{"formula": "Ti₂InC MAX phase", "case": "gap: HSE06, wavelength: 365, period: 50, width: 15, height: 150", "xc": "r²SCAN, with independent particles", "film's refractive index n at 365 nm": 2.94, "film's extinction coefficient k at 365 nm": 2.20}
{"formula": "MgZrNi₄", "sg": "F-43m, No. 216", "xc": "r2SCAN", "formation energy [eV/atom]": -0.4}
{"formula": "Mn₃Al₂B₂", "sg": "P2/m, No. 10", "xc": "r2SCAN", "shear modulus [GPa]": 103, "Young's modulus [GPa]": 241}
{"formula": "CaUPt₂Ge₂", "sg": "Pmn2₁, No. 31", "case": "(120)-oriented surface", "xc": "r2SCAN", "surface energy [J/m2]": 1.2}
{"formula": "YZr₄O₉", "sg": "P1, No. 1", "xc": "r²SCAN with independent particles and HSE06's gap, at long wavelengths", "long-wave birefringence by independent particles": 0.550, "long-wave refractive index by independent particles": 2.51}
{"formula": "NbWB", "sg": "Cmcm, No. 63", "xc": "PBEsol", "calculated band gap [eV]": 0.0}
{"formula": "DySbTe₃", "sg": "R3m, No. 160", "xc": "r²SCAN+rVV10", "volume [Å³/atom]": 33}
{"formula": "Cd₄BeTe₅", "sg": "I-4, No. 82", "xc": "G0W0@r²SCAN", "calculated band gap by G0W0 to which the spectrum is moved [eV]": 2.22, "calculated band gap by G0W0 [eV]": 2.22}
{"formula": "AlB2-type CaGa₂", "xc": "r2SCAN", "shear modulus [GPa]": 34, "Young's modulus [GPa]": 84}
{"formula": "LiNb2O5", "sg": "P1", "xc": "r²SCANh", "remark": "without LO-TO splitting", "highest zone-center phonon frequency [cm-1]": 846}
{"formula": "Li₃Pd₄Sn₁₁", "sg": "Amm2, No. 38", "xc": "r2SCAN", "volume [Å³/atom]": 21}
{"formula": "CoRu₇", "sg": "P-6m2, No. 187", "xc": "r2SCAN", "bulk modulus [GPa]": 313}